Computed values

compound, symmetry, system, functional, result
Y2WMoGe2C, Cm, -3% uniaxial strain along [001], DFT-r2SCAN, longest distance from Ge to its first shell of neighbours 2.620 Å; mean transverse strain 0.874 %
AuInGeSe2S2, C2, -0.8% uniaxial strain along [100], DFT-HSE06, longest distance from Ge to its first shell of neighbours 2.369 Å; mean transverse strain 0.161 %
NiPt5Ge3, #38, P = 9 GPa, DFT-r2SCAN, longest distance from Ge to its first shell of neighbours 2.894 Å; change in volume -4.194 %
Ge2H6O2S, #63, -, HSE06+D3, longest distance from Ge to its first shell of neighbours 1.518 Å
Si3C2Ge, #21, P = 9 GPa, DFT-r2SCAN, longest distance from Ge to its first shell of neighbours 2.232 Å; change in volume -5.261 %
Fe4Sr2GeP3, #38, -, DFT-r2SCAN, longest distance from Ge to its first shell of neighbours 2.311 Å
Y2Ni2CGe2, C2/m, at 4 GPa, DFT-r2SCAN, longest distance from Ge to its first shell of neighbours 2.408 Å; change in volume -3.167 %
Pb3Sn3C4Ge2, #25, -2% [100] uniaxial strain, DFT-r2SCAN, longest distance from Ge to its first shell of neighbours 2.696 Å; mean transverse strain 0.465 %